{"formula": "CsMoN2", "sg": "Fd-3m", "xc": "r²SCAN", "net spin moment [μB per atom]": 0.00}
{"formula": "Li₄Cu₅O₁₀", "sg": "C2/m, #12", "xc": "r²SCAN", "bulk modulus K [GPa]": 81}
{"formula": "KTiS₂", "sg": "R-3m, #166", "xc": "HSE", "maximum local magnetic moment [μ_B]": 0.82, "saturation magnetization [T]": 0.00, "ferromagnetic stabilization energy relative to the lowest competing magnetic order [meV per magnetic atom]": -1}
{"formula": "Cs₈In₆Si₇O₂₆", "sg": "P1, #1", "xc": "r2SCANh", "enthalpy of formation [eV atom⁻¹]": -2.36}
{"formula": "Tl₄O(CO₃)", "sg": "P-1, #2", "xc": "r²SCAN", "enthalpy of formation [eV atom⁻¹]": -1.02}
{"formula": "LiMoAsS", "sg": "P6₃mc, #186", "xc": "HSE", "calculated lowest direct bandgap [eV]": 1.86}
{"formula": "AcNiO2", "sg": "P4/mmm", "xc": "r²SCAN", "rigidity modulus [GPa]": 71, "E [GPa]": 183}
{"formula": "Ca₂PtGeP₄", "sg": "Cmmm, #65", "xc": "r²SCAN", "density ρ [g cm⁻³]": 4.70, "E_hull (compound itself excluded from the hull) [meV atom⁻¹]": 329, "cohesion energy [eV atom⁻¹]": 4.04, "density of states at the Fermi energy [per eV per atom]": 0.33}